First-principles data

Calculations on Re diffusion in bulk Rh with r²SCAN (remark: this method missed its lab check) yield an energy of substitutional Re relative to the lowest-energy Re configuration there of 0.00 eV.
With RPBE, we obtain for grain boundary diffusion of Re in bcc Mo along the Σ3(111)[1-10] symmetric tilt boundary (remark: the same calculation in r2SCAN missed its lab check) an energy of substitutional Re relative to the lowest-energy Re configuration there of 0.00 eV, an energy of substitutional Re paired with an Mo-site vacancy, relative to the lowest-energy Re state there of 0.87 eV and an energy of the Re interstitial/interstitialcy relative to the lowest-energy Re configuration there of 1.02 eV.